Q: What does r2SCAN give for Nd2Fe4Rh13 in R3m?
A: The shear modulus μ is 67 GPa and the Young's modulus is 180 GPa.

Task: estimate the r2SCAN result for Er2Ni3Si5 in Ibam.
Answer: shear modulus μ 83 GPa and Young's modulus 209 GPa

Q: What does r2SCAN give for Ti2VC2 in C2/m?
A: The shear modulus μ is 133 GPa and the Young's modulus is 327 GPa.

Task: estimate the r²SCAN+rVV10 result for Lu2V2O7 in C2/m.
Answer: shear modulus μ 46 GPa and Young's modulus 124 GPa

Q: What does r2SCAN give for Nd5AgTe4 in Immm?
A: The shear modulus μ is 28 GPa and the Young's modulus is 72 GPa.

Q: What does r2SCAN give for Ti6CoAs2 in P-62m?
A: The shear modulus μ is 86 GPa and the Young's modulus is 216 GPa.

Q: What does r2SCAN give for NdTh2N3 in Fddd?
A: The shear modulus μ is 92 GPa and the Young's modulus is 234 GPa.

Task: estimate the r2SCAN result for CoCu3Al4 in P4/mmm.
Answer: shear modulus μ 72 GPa and Young's modulus 186 GPa

Task: estimate the r2SCAN result for Zr2IrZn in Fm-3m.
Answer: shear modulus μ 22 GPa and Young's modulus 62 GPa

Q: What does r2SCAN give for BaPdAs in P-6m2?
A: The shear modulus μ is 27 GPa and the Young's modulus is 70 GPa.

Task: estimate the r2SCAN result for CdAl4As3PSe in R3m.
Answer: shear modulus μ 38 GPa and Young's modulus 97 GPa

Q: What does r2SCAN give for Ti3Co4Cu in R-3m?
A: The shear modulus μ is 80 GPa and the Young's modulus is 207 GPa.

Task: estimate the r2SCAN result for LiDy2Ir2 in Immm.
Answer: shear modulus μ 37 GPa and Young's modulus 98 GPa

Task: estimate the r2SCAN result for Bi2(SeO4)(TeO3)2 in C2/c.
Answer: shear modulus μ 21 GPa and Young's modulus 54 GPa

Q: What does r2SCAN give for Zr3NbC2N2 in R-3m?
A: The shear modulus μ is 175 GPa and the Young's modulus is 428 GPa.

Task: estimate the r2SCAN result for Mg3Au6In in P21/m.
Answer: shear modulus μ 22 GPa and Young's modulus 62 GPa

Task: estimate the r2SCAN result for Mo3FeB3 in Cmcm.
Answer: shear modulus μ 189 GPa and Young's modulus 468 GPa

Q: What does r²SCAN+rVV10 give for CaCuIn3 in Pmma?
A: The shear modulus μ is 33 GPa and the Young's modulus is 84 GPa.

Task: estimate the r²SCAN+rVV10 result for defect chalcopyrite ZnAl2Te4.
Answer: shear modulus μ 23 GPa and Young's modulus 56 GPa

Task: estimate the r2SCAN result for Li4ZnSi in P-3m1.
Answer: shear modulus μ 34 GPa and Young's modulus 79 GPa

Q: What does r²SCAN+rVV10 give for GeI3Br4 in Amm2?
A: The shear modulus μ is 4 GPa and the Young's modulus is 11 GPa.

Q: What does r2SCAN give for Ca2AuGa7 in P4mm?
A: The shear modulus μ is 25 GPa and the Young's modulus is 67 GPa.

Q: What does r²SCAN+U give for double perovskite Ba2ZnWO6?
A: The shear modulus μ is 62 GPa and the Young's modulus is 162 GPa.

Task: estimate the r²SCAN+rVV10 result for KGaSb4 in Pnma.
Answer: shear modulus μ 19 GPa and Young's modulus 45 GPa